First-principles data

Formula; Symmetry; System; Method; Remark; Result
MgBeSi; P4/nmm, #129; -; DFT-r2SCAN; -; volume per atom 14.9 Å3/atom
AgAlGe; Ama2, #40; wavelength: 633, thickness: 10; DFT-PBEsol; -; "color coordinate b* 0.00; C* value in CIELAB colour space 0.00; total solar absorptance of a smooth, flat surface 18 %; visible light transmission (VLT) at 10 nm film thickness 10 %; width of the energy window where the principal components of Re ε differ in sign 0.00 eV; absolute reflectance anisotropy between polarizations at 633 nm 5 points"
NaBiNb₂S₄; R3̄m, #166; -; r2SCAN+rVV10; -; "minimum directional plasma frequency 0.83 eV; largest principal value of the plasma frequency tensor 4.73 eV; √⟨v_F²⟩ 11.30 10⁵ m/s; resistivity–mean free path product 40.9 10⁻¹⁶ Ω m²; resistivity–mean free path product along the most favorable axis 28.8 10⁻¹⁶ Ω m²; ρλ along the worst axis 250.0 10⁻¹⁶ Ω m²"
SrPbS₂; P4/mmm, #123; -; r2SCAN+rVV10; -; "highest value of the Brillouin figure n⁷p²/(ρv) 5064 10⁻⁹ m² s/kg; dn_avg/dP 26.17 10⁻³ per GPa; largest stress-optical coefficient 45.69 per TPa; maximum M2 (longitudinal acoustic mode) 94.15 10⁻¹⁵ s³/kg"
ScHfN₂; I4₁/amd, #141; -; DFT-r2SCAN; -; magnetic moment 0.00 μB per atom
Li₂GeO₃; P6₁, #169; -; DFT-r2SCAN; without LO-TO splitting; highest Γ-point phonon frequency 807 cm^-1
RbPbSb; Imm2, #44; -; DFT-HSE06; -; calculated smallest valence-to-conduction band separation at the same k-point 0.67 eV
NaThH4; P4/mmm; -; DFT-r2SCAN; -; magnetic moment 0.00 μB per atom
Na₄BiGaO₆; C2, #5; -; DFT-HSE06; -; magnetic moment 0.00 μB per atom
SnCl₂·H₂O; P2₁2₁2₁, #19; -; DFT-HSE06; -; "calculated smallest valence-to-conduction band separation at the same k-point 4.54 eV; calculated energy gap including spin-orbit interaction 4.12 eV"
YZr₂N₃; I4/mmm, #139; -; phonons alone in PBEsol, at 300 K; -; electron λ_mfp(300 K) 6.4 nm
Ti2AlN; P63/mmc; -; r2SCAN+rVV10; -; formation enthalpy -1.33 eV atom⁻¹